Computed values

| compound | symmetry | theory | remark | energy of mixing from CaWO4 and CaWSe4 in the I41/a structure [meV/atom] |
|---|---|---|---|---|
| CaWSe₂O₂ | I4₁, #80 | DFT-PBEsol | doubtful: the cell and its end members may not have kept one structure | 160.5 |